Simulation summary

formula & space group & case & experimental value & theory & calculated energy band gap [eV] \\
\hline
higher manganese silicide Mn₄Si₇ & - & -0.8% uniaxial strain parallel to [001] & unstrained Mn4Si7 (P-4c2): band gap = 0.6 eV (from intrinsic conduction above 500 C, compositions MnSi1.73 to MnSi1.75) & LAK & 1.1 \\
Ta₅Ru & Cmmm, orthorhombic & - & - & HSE & 0.0 \\
AgAu2InBi2 & P-4m2 & - & - & HSE & 0.0 \\
WMo₂S₆ & - & isolated sheet, +4.5% in-plane biaxial strain & - & GGA-PBEsol & 0.8 \\
HfTi₂Te₆ & P3̄1m, trigonal & -1.2% isotropic strain within the (0001) plane & - & HSE06+D3(BJ) & 0.0 \\
CsCl-type CoGa & - & uniaxially strained by +3.6% along [001], zero transverse strain & - & r²SCAN & 0.0 \\
CdFe₂O₄ & Imma, orthorhombic & - & CdFe2O4 (Fd-3m): band gap = 2.3 eV & vdW-DF-cx & 0.0 \\
Mn3PO7 & R3m & - & - & optB88-vdW & 0.0 \\